BaO8PdS2 [C2/m] by DFT (r2SCAN) -> second-order elastic constant C46 -9.7 GPa
BaCa2OSb2Sr [I4mm] by r2SCAN+rVV10 -> second-order elastic constant C11 93.5 GPa, second-order elastic constant C12 33.6 GPa, second-order elastic constant C13 23.6 GPa, second-order elastic constant C33 73.4 GPa, second-order elastic constant C44 24.6 GPa, second-order elastic constant C66 53.6 GPa